gas-phase reaction HfCpCl3 + SiH(OSiH3)3 → Hf(Si(OSiH3)3)CpCl2 + HCl, second reactant: a molecular model of a hydride; surface modeled: silica | PW6B95-D3(BJ)//ωB97X-D3(BJ) (remark: not checked against measurements; the saddle lies below the separated products; another of the model's groups binds in the highest saddle, which may lie too low) | activation enthalpy at 298 K (from separated reactants, singlet path): 183.7 kJ/mol
CHCC/Al$_3$Ta(110) (Al-terminated) | RPBE//rev-vdW-DF2 (remark: the same calculation in rev-vdW-DF2 missed its lab check) | formation energy (against CH4(g) and H2(g)): 4.87 eV